Calculated properties

With rev-vdW-DF2, we obtain for dissociation of adsorbed cyclo[C(CH2CH3)CH2CH2CH2CH] into cyclo[C(CH2CH3)CH2CH2CHCH]* and H* on Mo(110) (remark: not checked against measurements) a ΔrE for separately adsorbed species of -0.52 eV.

Calculations on the reaction Ru(dmbd)(CO)3 → C9H9O3Ru* + H* (dissociative adsorption; dmbd = 2,3-dimethylbutadiene) on bare Ru(0001) (1.01 nm² cell) with RPBE//r2SCAN+rVV10 (remark: not checked against measurements; a further reaction gives a lower product; other bonds change too) yield an energy of reaction, from isolated reactants to product of -0.78 eV.

Calculations on the loss of one H atom from adsorbed SiHCl2 to the Rh(111) surface, leaving SiCl2* and H* with RPBE//rev-vdW-DF2 (remark: not checked against measurements) yield a ΔrE for separately adsorbed species of -0.90 eV.

With r2SCAN+rVV10, we obtain for the reaction SiPh(OMe)3 → C9H13O3Si* + H* (by C-H scission; SiPh(OMe)3 = trimethoxy(phenyl)silane) on pristine W(110) (1.13 nm² cell) (remark: not checked against measurements) a reaction energy from the separated reactants to the adsorbed products of -4.86 eV.